Calculated properties

Task: estimate the DFT-HSE06 result for Sr4Pb4SiGe3 [Pm] (remark: doubtful: it includes the strain energy of another functional's geometry).
Answer: enthalpy of mixing ΔH_mix from the Pnma end members SrPbSi and SrPbGe 0.197 meV per atom